Simulation summary

LiCaBr3Cl2 (space group Pnma) | r²SCAN | bulk modulus B0 16 GPa
KInSb4 (space group Pnma) | HSEsol | volume 34.4 Å³/atom
lithium zinc vanadate (LiZnVO4) (space group R3) | r²SCAN+U | ρ 3.43 g cm⁻³; vs experiment: LiZnVO4 (spinel, Fd-3m): density = 4.34 g/cm³ (high-pressure spinel form, X-ray density)
Zr5S8 (space group R-3m) | r²SCAN | formation energy -1.85 eV per atom
K2Na4AlO3 (space group P-1) | r²SCAN | bulk modulus B0 8 GPa
KNa2Au2 (space group P42/mnm) | phonons alone in r²SCAN, at 300 K | r2SCAN electron mean free path at 300 K 13.8 nm
Cu3Hg2Ga3Sn4Te16 (space group P-4) | HSE | calculated lowest direct bandgap 1.05 eV | ρ 5.96 g cm⁻³ | E_compound − E_competing phases 20 meV/atom
Cs2MgGeTe4 (space group Fddd) | r²SCAN+rVV10 | G-modulus 6 GPa | E 16 GPa
CoNi2Ga2Ge (space group Ama2) | r²SCAN | volume 13.7 Å³/atom
hexagonal cadmium(II) selenide | HSE | calculated lowest direct bandgap 1.53 eV | ρ 5.48 g cm⁻³ | E_compound − E_competing phases -432 meV/atom; vs experiment: band gap = 1.74 eV (hexagonal), density = 5.66 g/cm³
LuScBr4Cl2 (space group C2/m) | r²SCAN+rVV10 | bulk modulus B0 20 GPa
KInP2 (space group P21) | r²SCAN+rVV10 | formation energy -0.46 eV per atom
Zr10Al9C16 (space group P63/mmc) | r²SCAN | formation energy -0.71 eV per atom
Y3Ni2B6 (space group Immm) | anisotropic Eliashberg theory in PBEsol | anisotropic Eliashberg Tc 0.5 K
CaHfN2 (space group R-3m) | HSE | calculated band gap 1.44 eV
tantalum orthoborate (TaBO4) (space group I41/a), (114) surface plane | r²SCAN | valence band maximum below the vacuum level 8.96 eV
CrHf2Ge2TaN8 (space group P2221) | HSE | calculated band gap 0.68 eV
Cs2KCuSiTe4 (space group P212121) | r²SCAN | net spin moment 0.00 Bohr magnetons per atom
Ta2WRe (space group P4/nmm) | r²SCAN, from the Fermi surface | mean free-carrier plasma frequency ωpl 5.57 eV
neodymium oxytungstate (Nd2WO6) (space group P212121) | r²SCAN+U (remark: 4f levels left out) | calculated lowest direct bandgap 3.93 eV
CdP (space group Pbca), temperature: 300 | r²SCAN+rVV10 | κph ∥ c (300 K, BTE, r2SCAN) 2.55 W/m-K
orthorhombic MnAl6 | r²SCAN | G-modulus 69 GPa | E 165 GPa
Si3Te5Se (space group P21/c), temperature: 300 | r²SCAN | lattice contribution to the thermal conductivity at 300 K, maximized over direction (Boltzmann equation, r2SCAN functional) 0.96 W/m-K | mean κ_lat at 300 K with no phonon–isotope scattering (r2SCAN phonon BTE) 0.85 W/m-K | four-phonon contribution to the total scattering rate of heat-carrying phonons at 300 K (BTE, r2SCAN) 10.1 % | phonon MFP at 50% of cumulative κL at 300 K from the Boltzmann transport equation with r2SCAN 26.8 nm | a-axis lattice thermal conductivity at 300 K (r2SCAN, phonon BTE) 0.91 W/m-K | phonon thermal conductivity along b at 300 K from r²SCAN Boltzmann transport calculations 0.95 W/m-K
BiGeTe3 (space group R-3), temperature: 300 | r²SCAN+rVV10 | lattice contribution to the thermal conductivity at 300 K, maximized over direction (Boltzmann equation, r2SCAN functional) 2.48 W/m-K | mean κ_lat at 300 K with no phonon–isotope scattering (r2SCAN phonon BTE) 1.93 W/m-K | four-phonon contribution to the total scattering rate of heat-carrying phonons at 300 K (BTE, r2SCAN) 8.2 % | phonon MFP at 50% of cumulative κL at 300 K from the Boltzmann transport equation with r2SCAN 46.2 nm | a-axis lattice thermal conductivity at 300 K (r2SCAN, phonon BTE) 2.48 W/m-K | phonon thermal conductivity along b at 300 K from r²SCAN Boltzmann transport calculations 2.48 W/m-K
Cs2BiSb (space group P212121), temperature: 300 | HSE | lattice thermal cond. κ_latt ∥ c (T = 300 K, HSE06, Boltzmann eq.) 0.19 W/m-K
NaLaZr2N4 (space group R-3m) | HSE | calculated band gap 2.01 eV
Mo2B (space group Fddd), (100) surface | r²SCAN | work function Φ 4.50 eV
Cu2BeSiSe4 (space group I-4) | GGA-PBEsol | G-modulus 37 GPa | E 96 GPa
FeCoAlSi (space group F-43m) | GGA-PBEsol | formation energy -0.61 eV per atom
SrCu2SnGeTe4 (010) (space group Cm) | r²SCAN+rVV10 | specific surface energy 0.52 J/m2
Hf2BeB3 (space group P-6m2) | r²SCAN | G-modulus 209 GPa | E 477 GPa
mercury(I) tungstate (Hg2WO4) (space group P21/c), (102) surface plane | r²SCAN | specific surface energy 0.19 J/m2